DFT results

compound; symmetry; theory; remark; result
Y5NbRu6; Immm; r²SCAN; -; E_form -0.3 eV atom⁻¹
AgIn2Al; R3m; r²SCAN; -; "unscreened Drude plasma energy 7.93 eV; lowest of the three principal unscreened plasma energies 5.88 eV; lowest plasmon energy 11.03 eV; plasmonic FOM (−Re ε/Im ε) at 633 nm 0.96; solar absorptance of an opaque sample 16 %; daylight transmittance of a 10 nm film 11 %"
Sr2TmReO6; Fm-3m; r²SCAN; 4f levels left out; "total moment (4f moments not included) 2 μB per formula unit; μ₀M (excl. 4f moments) 0.17 T; percentage spin polarisation at EF without 4f moments 100"
Hf12Al3Sn; P4/mmm; r²SCAN; -; "Im ε_inter at ħω = 3 eV 15; Im ε_inter at ħω = 5 eV 7.8"